DFT results

Calculations on TiAlRu (Pmma) with PET-OMAD-S (machine-learned potential) yield a formation energy from the elements of -0.47 eV atom⁻¹. With OFR2, we obtain for Sc$_6$GeTe$_4$S (C2/m) a formation energy from the elements of -1.32 eV atom⁻¹. Calculations on Sc$_5$FeAg$_4$ (P4/mmm) with MACE-MPA-0 (machine-learned potential) yield a formation energy from the elements of -0.24 eV atom⁻¹. Calculations on HfSb (P4/nmm) with BEEF-vdW (remark: doubtful: it includes the strain energy of another functional's geometry) yield a formation energy from the elements of -0.40 eV atom⁻¹. With LDA, we obtain for NaInBi (P1) a formation energy from the elements of -0.21 eV atom⁻¹. With BEEF-vdW, we obtain for Cu7Ni (Fm-3m) (remark: doubtful: it includes the strain energy of another functional's geometry) a formation energy from the elements of 0.03 eV atom⁻¹. With SevenNet-l3i5 (machine-learned potential), we obtain for TaRe3S5Te3 (P3m1) (remark: doubtful: it includes the strain energy of another functional's geometry) a formation energy from the elements of -0.30 eV atom⁻¹. With LDA, we obtain for Si$_3$H$_{10}$Cl$_2$N$_2$O$_4$ (P$\bar{1}$) (remark: doubtful: it includes the strain energy of another functional's geometry) a formation energy from the elements of -0.38 eV atom⁻¹. Calculations on MnRu$_4$Sn$_3$ (I4/mmm) with MACE-MPA-0 (machine-learned potential) yield a formation energy from the elements of -0.11 eV atom⁻¹. With GGA-PBEsol, we obtain for Nb$_4$Mn$_4$Ni$_4$Al$_3$Ga (P$\bar{4}$3m) a formation energy from the elements of -0.27 eV atom⁻¹. Calculations on Ge$_2$Zn$_2$SeTe$_3$ (P3m1) with r²SCAN-L (remark: doubtful: it includes the strain energy of another functional's geometry) yield a formation energy from the elements of -0.18 eV atom⁻¹. With rVV10, we obtain for Heusler TiRu$_2$Al a formation energy from the elements of -0.74 eV atom⁻¹. Calculations on Ru$_2$Ni$_3$ (Immm) with r²SCAN (remark: doubtful: it includes the strain energy of another functional's geometry) yield a formation energy from the elements of 0.15 eV atom⁻¹. Calculations on Ni$_2$CuIn$_5$ (Imm2) with r²SCAN+rVV10 yield a formation energy from the elements of 0.00 eV atom⁻¹. Calculations on BaSb2O6 (C2/c) with r²SCAN yield a formation energy from the elements of -2.10 eV atom⁻¹. Calculations on Nb$_2$CoIrSi$_2$ (P$\bar{4}$m2) with GGA-PBEsol yield a formation energy from the elements of -0.70 eV atom⁻¹. With r²SCAN+rVV10, we obtain for KMgBiI$_6$ (P312) a formation energy from the elements of -1.25 eV atom⁻¹. Calculations on La$_2$CoAuC (P4/mmm) with r²SCAN yield a formation energy from the elements of -0.49 eV atom⁻¹. Calculations on La2MnO4 (I4/mmm) with GGA-PBEsol yield a formation energy from the elements of -2.85 eV atom⁻¹. With BLYP, we obtain for Pt9AuSn2 (P4/mmm) (remark: doubtful: it includes the strain energy of another functional's geometry) a formation energy from the elements of -0.02 eV atom⁻¹. With HSE, we obtain for Zr$_2$Ti$_2$Hg (Cmmm) a formation energy from the elements of -0.03 eV atom⁻¹. Calculations on ordered Ge$_{0.5}$Si$_{3.5}$C (R3m) with r²SCAN yield a formation energy from the elements of 0.32 eV atom⁻¹. Calculations on La$_6$InSn$_2$ (P$\bar{6}$2m) with vdW-DF3-opt1 (remark: doubtful: it includes the strain energy of another functional's geometry) yield a formation energy from the elements of -0.53 eV atom⁻¹. Calculations on PbInAlF$_6$ (P312) with PET-MAD-S 1.6 (machine-learned potential) yield a formation energy from the elements of -2.91 eV atom⁻¹.